Calculated properties

reaction of adsorbed Al(CH3)2 with adsorbed ZrCl4 to adsorbed Al(CH3)2Cl and adsorbed ZrCl3 on Al-terminated D0₂₃-ZrAl3(110) by rev-vdW-DF2 => dTS(Zr-Cl), breaking bond 3.25 Å, dTS(Al-Cl), forming bond 2.73 Å, absolute value of the transition-state imaginary frequency, frozen slab 94 cm^-1, total net Bader charge of the adsorbed species in the TS geometry -2.01 e, zero-point energy correction to the forward activation energy -0.01 eV